At the r2SCAN level, the point defect Mg_i in Si (+2 charge state, T_d symmetry) shows a mean Mg–Si distance over 4 neighbors of the defect Mg atom in a 64-site cell with one k-point of 2.499 Å and a net integrated spin magnetization of 0 μ_B.